Computed values

## DyPoBr in Pmmn
the RPA on parting layers (on PBEsol's orbitals, with r2SCAN+rVV10's spacing and relaxation) results
E_exf (RPA): 10.9 meV/Å^2

## AlGeTe in R-3m
the RPA on parting layers (on PBEsol's orbitals, with r2SCAN+D4's spacing and relaxation) results
E_exf (RPA): 12.9 meV/Å^2

## NaSn(HPO4)F in Pnma
the RPA on parting layers (on PBEsol's orbitals, with r2SCAN+rVV10's spacing and relaxation) results
E_exf (RPA): 26.2 meV/Å^2

## Ag2SeCl6 in R-3
the RPA on parting layers (on PBEsol's orbitals, with r2SCAN+D4's spacing and relaxation) results
E_exf (RPA): 13.1 meV/Å^2

## Mg2Al2Se5 in P-3m1
the RPA on parting layers (on PBEsol's orbitals, with r2SCAN+rVV10's spacing and relaxation) results
E_exf (RPA): 10.1 meV/Å^2

## gamma-indium sulfide in P-3m1
the RPA on parting layers (on PBEsol's orbitals, with r2SCAN+rVV10's spacing and relaxation) results
E_exf (RPA): 15.7 meV/Å^2

## 1T-Sc2CCl2 in P-3m1
the RPA on parting layers (on PBEsol's orbitals, with r2SCAN+rVV10's spacing and relaxation) results
E_exf (RPA): 11.8 meV/Å^2

## Mg2In2Te5 in P-3m1
the RPA on parting layers (on PBEsol's orbitals, with r2SCAN+rVV10's spacing and relaxation) results
E_exf (RPA): 12.6 meV/Å^2

## CaSn2O3 in Pnma
the RPA on parting layers (on PBEsol's orbitals, with r2SCAN+rVV10's spacing and relaxation) results
E_exf (RPA): 19.0 meV/Å^2

## Pb3(BO3)2 in C2/m
the RPA on parting layers (on PBEsol's orbitals, with r2SCAN+rVV10's spacing and relaxation) results
E_exf (RPA): 22.9 meV/Å^2

## InSiS3 in P-31m
the RPA on parting layers (on PBEsol's orbitals, with r2SCAN+rVV10's spacing and relaxation) results
E_exf (RPA): 14.9 meV/Å^2

## RbLiSnO2 in C2/m
the RPA on parting layers (on PBEsol's orbitals, with r2SCAN+rVV10's spacing and relaxation) results
E_exf (RPA): 24.4 meV/Å^2

## magnesium thioaluminate in R-3m
the RPA on parting layers (on PBEsol's orbitals, with r2SCAN+rVV10's spacing and relaxation) results
E_exf (RPA): 11.8 meV/Å^2

## Pb2Bi2Se5 in P-3m1
the RPA on parting layers (on PBEsol's orbitals, with r2SCAN+rVV10's spacing and relaxation) results
E_exf (RPA): 17.4 meV/Å^2